{"compound": "diamond-cubic Ge", "space_group": "Fd-3m", "system": "vacancy of Ge next to interstitial F, at the measured lattice, charge 0, spin 1/2, about Cs symmetry, nucleus: Ge with 4 Ge at 2.45 Å, 6.15 Å from the atom with the most spin", "method": "r²SCAN on HSE06 geometries", "remark": "sensitive to the k-mesh; the isotropic part lacks core polarization", "isotropic ⁷³Ge hyperfine coupling a [MHz]": -10.3, "axial ⁷³Ge hyperfine coupling b (A∥ = a + 2b) [MHz]": -1.34}